DFT results

Fe3AlInSi3 (P-1) / DFT (PBEsol) / mixing energy relative to Fe<sub>3</sub>Al<sub>2</sub>Si<sub>3</sub> and Fe<sub>3</sub>In<sub>2</sub>Si<sub>3</sub> in the P-1 structure: -13.87 meV atom⁻¹